GeSiO4 [P-421m], (001) surface, 5.6 Å film
functional: rigid-ion Morse (force field)
surface energy σ: 1.2 J m-2

AuPd₂Sc₃Mg₃ [P6̄2m], (101̄0) surface, thickness t = 6.2 Å
functional: PBEsol
surface energy σ: 1.3 J m-2

BiAgSF₂ [Cmcm], (110) surface, thickness t = 11.0 Å
functional: PBEsol
remark: doubtful: the cells may differ in a second way, such as a distortion that only some of them made, so their differences needn't come from the stated change
surface energy σ: 0.2 J m-2

MnNb₄Ta₃ [P4/mmm], (110) surface, thickness t = 4.5 Å
functional: SevenNet-0 (machine-learned potential)
surface energy σ: 2.3 J m-2

Pd₂PtLa₂ [Immm], (001) surface, thickness t = 12.1 Å
functional: r²SCAN+rVV10
surface energy σ: 1.6 J m-2

MnFeGa [I4mm], (110) surface, 3.7 Å film
functional: HSE06
remark: doubtful: it includes the strain energy of another functional's geometry
surface energy σ: 0.3 J m-2

M-TaYO₄, (110) surface, thickness t = 14.2 Å
functional: PBEsol
surface energy σ: 1.1 J m-2

In₃PtIr₂Mg₃ [P6̄2m], (101̄0) surface, thickness t = 19.7 Å
functional: TM
remark: doubtful: it includes the strain energy of another functional's geometry
surface energy σ: 1.5 J m-2

Al₂SiSe [I4̄2d], (110) surface, thickness t = 10.1 Å
functional: r2SCAN
surface energy σ: 0.8 J m-2

Zn₃CdS₂Se₂ [Cm], (010) surface, thickness t = 4.0 Å
functional: PET-OMat-S (machine-learned potential)
surface energy σ: 0.2 J m-2

SrCd2Ge2 [I4/mmm], (100) surface, 6.7 Å film
functional: HISS
remark: doubtful: it includes the strain energy of another functional's geometry
surface energy σ: 0.8 J m-2

CuLa₃ [Imm2], (100) surface, thickness t = 3.6 Å
functional: PBEsol
surface energy σ: 1.0 J m-2

HgSnS₂ [P1̄], (110) surface, thickness t = 9.2 Å
functional: PBEsol
surface energy σ: 0.3 J m-2

GaCoRhHf [F4̄3m], (110) surface, thickness t = 6.5 Å
functional: PBEsol
surface energy σ: 1.9 J m-2

BiLaO₂Te [I4mm], (100) surface, thickness t = 6.1 Å
functional: r²SCAN+D4
surface energy σ: 1.1 J m-2

SnTe₅ [P2/m], (100) surface, thickness t = 11.0 Å
functional: r²SCAN+D3(BJ)-ATM
surface energy σ: 0.4 J m-2